Formula; Space group; Case; Functional; Remark; Overall reaction energy per atom removed [eV]
a-AlOF; -; reaction Al* + 3 F* + 3 SiBr4(g) → Al vacancy + AlBr3(g) + 3 SiFBr3(g) at a top Al atom (originally bonded to 4 F and 2 O), after surface restructuring, in a cell of 1.39 nm²; rev-vdW-DF2//r²SCAN+rVV10; "r2SCAN+rVV10 missed its lab check on which materials etch; one site of one small amorphous model"; 3.96
fluorinated wurtzite ZnO (10-10) surface with an F coverage of 11.9 nm⁻²; -; reaction Zn* + 2 F* + 2 Hdmae(g) → Zn vacancy + Zn(dmae)2(g) + 2 HF(g) (dmae = 2-dimethylaminoethoxide) at a top Zn atom (originally bonded to 4 F and 1 O), cell area 1.34 nm²; ωB97M-V//r²SCAN+rVV10; "r2SCAN+rVV10 missed its lab check on which materials etch; the surface is metastable, as it has a lower form"; 2.32
bulk AlF3; R-3c; etch reaction AlF3(s) + C2H6(g) → AlF2(C2H5)(g) + HF(g); r²SCAN+rVV10; -; 5.30
HfF4(100); -; reaction Hf* + 4 F* + 3 Ga(NMe2)3(g) → Hf vacancy + HfF(NMe2)3(g) + 3 GaF(NMe2)2(g) at a top Hf atom (originally bonded to 6 F), cell area 1.52 nm²; ωB97M-V//r²SCAN+rVV10; r2SCAN+rVV10 missed its lab check on which materials etch; 5.02
(100)-oriented β-ZrF4 surface; -; reaction Zr* + 4 F* + HCOOH(g) → Zr vacancy + ZrF3(HCOO)(g) + HF(g) at a top Zr atom (originally bonded to 6 F), cell area 1.54 nm²; r²SCAN+rVV10; this method missed its lab check on which materials etch; 3.66
LaF3(0001); -; reaction La* + 3 F* + 2 HNMe2(g) → La vacancy + LaF(NMe2)2(g) + 2 HF(g) at a top La atom (originally bonded to 9 F), cell area 1.33 nm²; HSE06-D3(BJ)//r²SCAN+rVV10; r2SCAN+rVV10 missed its lab check on which materials etch; 8.76
chlorinated (-111)-oriented slab of monoclinic HfO2 with 9.2 × 10¹⁴ chlorine atoms per cm²; -; reaction Hf* + 4 Cl* + CH3OH(g) → Hf vacancy + HfCl3(OCH3)(g) + HCl(g) at a top Hf atom (originally bonded to 4 O and 3 Cl), cell area 1.31 nm²; HSE06-D3(BJ)//r²SCAN+rVV10; "r2SCAN+rVV10 missed its lab check on which materials etch; includes the strain of a crowded layer; may include a rearrangement of the surface"; 1.95
bulk InF3; R-3c; etch reaction InF3(s) + 3 H(Me2amd)(g) → In(Me2amd)3(g) + 3 HF(g) (Me2amd = N,N'-dimethylacetamidinate); HSE06-D3(BJ)//r²SCAN+rVV10; only r2SCAN+rVV10 has a lab check's verdict; 2.61
solid NiO; Fm-3m; etch reaction NiO(s) + 2 HCOOH(g) → Ni(HCOO)2(g) + H2O(g); r²SCAN+rVV10; another spin state is close in energy; 1.44
bulk ScF3; Pm-3m; etch reaction ScF3(s) + pyridine(g) → ScF3(py)(g) (py = pyridine); rev-vdW-DF2//r²SCAN+rVV10; only r2SCAN+rVV10 has a lab check's verdict; 1.73
hexacoordinate site on the (01-12) face of GaF3; -; reaction Ga* + 3 F* + SiCl4(g) → Ga vacancy + GaF2Cl(g) + SiFCl3(g) at a top Ga atom (originally bonded to 6 F), cell area 2.01 nm²; r²SCAN+rVV10; this method missed its lab check on which materials etch; 3.71
a-HfOF2; -; reaction Hf* + 4 F* + SiBr4(g) → Hf vacancy + HfF3Br(g) + SiFBr3(g) at a top Hf atom (originally bonded to 6 F), cell area 1.39 nm²; RPBE//r²SCAN+rVV10; "r2SCAN+rVV10 missed its lab check on which materials etch; one site of one small amorphous model"; 0.52